Cl-for-Se substitution in a freestanding 2H-phase MoSe2 monolayer | hybrid DFT (HSE06) (remark: such sites, shapes and spins missed their lab check) | net magnetic moment from spin at q = +1 0.0 μ_B | distance from Cl to the nearest Mo atom, charge state q = +1 2.45 Å | Bader charge of Cl for the defect in charge state +1 -0.55 e | net magnetic moment from spin at q = 0 1 μ_B | distance from Cl to the nearest Mo atom, charge state q = 0 2.46 Å | Bader charge of Cl for the defect in charge state 0 -0.58 e
a-InGaZnO4 at a low density of 4.75 g/cm³, O atom (bonded to 1 In, 1 Ga and 1 Zn; 3.68 Å from the defect) at interstitial H (charge -1; as H on metal; nearest metals Zn at 1.7 Å, In at 2.2 Å, In at 2.2 Å, Ga at 2.9 Å and In at 3.3 Å) | DFT (r2SCAN) (remark: not checked against measurements; a learned potential made the glass; usually not the lowest form at this charge; includes a lasting rearrangement of the glass; without the cell's charged background, about 0.2 eV higher per unit of positive charge; with the core hole its sign may differ) | initial-state O 1s core-level binding energy shift relative to the O average in the defect-free film 0.17 eV | initial-state ΔBE(O 1s) vs. the same atom without the defect -0.01 eV
CH3OH(ads) → CH3O(ads) + H(ads) on Al-terminated θ-phase CuAl2(001) | harmonic transition-state theory on optB88-vdW//rev-vdW-DF2 (remark: the same calculation in rev-vdW-DF2 missed its lab check on barriers) | log10 k_fwd (s⁻¹) at 200 °C 11.4 | log10 k_fwd (s⁻¹) at 300 °C 11.7 | log10 k_fwd (s⁻¹) at 400 °C 11.9 | log10(k_rev/s⁻¹) at 300 °C, per site at unit coverages 1.2 | log10 of the reactive uptake coefficient per gas-surface collision at T = 300 °C 0.0
the reaction Al(CH3)2Cl* + TaBr5* → Al(CH3)2BrCl* + TaBr4* on Al-terminated Al3Ta(110) | harmonic transition-state theory on optB88-vdW//rev-vdW-DF2 (remark: the same calculation in rev-vdW-DF2 missed its lab check on barriers; further bonds break past the saddle) | log10 of the site-normalized forward rate constant in s⁻¹ at unit coverages, 200 °C 3.8 | log10 of the site-normalized forward rate constant in s⁻¹ at unit coverages, 300 °C 5.3 | log10 of the site-normalized forward rate constant in s⁻¹ at unit coverages, 400 °C 6.3 | log10(k_rev/s⁻¹) at 300 °C, per site at unit coverages -4.3